Simulation summary

Compound  Symmetry  Case  measured  Method  Remark  Result
tetragonal Cu₈Sb  I4/mmm  neutral B interstitial, copper-rich, 27 atoms/cell  -  HSE06 hybrid DFT  doubtful: it includes the strain energy of another functional's geometry  energy of formation 2.08 eV
trigonal ordered Mg₀.₂₅Cd₀.₇₅S₀.₇₅Se₀.₂₅  P3m1  neutral Cd vacancy (site 3 of 3), 32-atom cell, μi = μi(pure element)  -  HSE06 hybrid DFT  doubtful: it includes the strain energy of another functional's geometry  energy of formation 4.43 eV
tetragonal In₃Y₂La  P4/mmm  Hg atom occupying an In lattice site (14-fold site), 1 in every 12 substituted  -  DFT (PBEsol)  -  electronic density of states near the Fermi level (within about 0.4 eV) 0.652 states/eV per atom
tetragonal Ni₂Pd₂Pt₄Fe₁₁Mn  I4mm  -  -  PET-OMat-S (machine-learned potential)  -  shear modulus (VRH average) 65.78 GPa; Young's modulus (Voigt–Reuss–Hill average) 172.8 GPa; maximum phonon frequency at Γ (simulation cell) 297.6 cm⁻¹; excess enthalpy over a mechanical mixture of P4mm Fe₆Pt₂PdNi and P4mm Mn₆Pt₂PdNi 9.447 meV per atom; Hill-averaged Poisson ratio 0.313; longitudinal wave speed cL in a polycrystal 4.621 km s⁻¹
rhombohedral MoSc₂CaO₆  R3  H atom occupying an O lattice site (4-fold site), 1 in every 24 substituted  -  r2SCAN meta-GGA  doubtful: the cells may differ in a second way, such as a distortion that only some of them made, so their differences needn't come from the stated change  substitution energy E_sub 3.70 eV
monoclinic BaGe₃Se₄  Pm  As atom occupying a Se lattice site (site 4 of 4), 1 in every 16 substituted  -  HSE06 hybrid DFT  doubtful: the cells may differ in a second way, such as a distortion that only some of them made, so their differences needn't come from the stated change  calculated max. energy gap near EF 0.827 eV; calculated energy separation between the highest filled and lowest empty states 0.000 eV
Hf2SnS6  P-31m  sheet, 1 layer  -  HSE06+D3  -  conduction-band effective mass 0.36 m_e
IrFe₃  -  (100) film, t_film ≈ 8 Å, surface ∥ parent {0001}_hex, Mn replacing the outermost Fe  -  HSE06 hybrid DFT  -  calculated energy band gap 0.00 eV
FrTlCl3  Fm-3m  (110) surface, 15.6 Å film  -  DFT (PBEsol)  -  E_vac − E_VBM 5.92 eV
trigonal NiSe₂  P3̄m1  sheet, layer count 5  -  r2SCAN+D3(BJ)  -  electronic density of states near the Fermi level (within about 0.2 eV) 0.418 states/eV per atom
trigonal Mo₂HfO₈  P3̄m1  sheet, 1 ML  -  MS0  -  conduction-band effective mass 0.70 m_e
CuGeO3  P21/c  -  CuGeO3 (Pmma): density 5.11 g/cm³  HSE06 hybrid DFT  -  lattice constant a 4.869 Å; b 6.767 Å; c 6.228 Å; D_calc 5.973 g cm⁻³; mean nearest-neighbour (NN) spacing 1.828 Å; β (conventional cell) 93.49 degrees
trigonal PtPdRuO₆  P312  -  -  optB88-vdW  -  magnetic moment 0.21 μ_B/atom
Cu2SnS2Se  Cmc21  (110) surface, 11.6 Å film  -  r2SCAN meta-GGA  -  calculated lowest direct band-gap energy E_dir 0.243 eV
CuGaCl2I2  P1  -  -  SCAN+rVV10  -  calculated max. energy gap near EF 2.272 eV; calculated energy separation between the highest filled and lowest empty states 2.272 eV
cubic Fe₆Ta₂B  Fm3̄m  neutral B vacancy, 36-atom host supercell  -  HSE06 hybrid DFT  doubtful  net spin magnetisation per cell 39.03 μB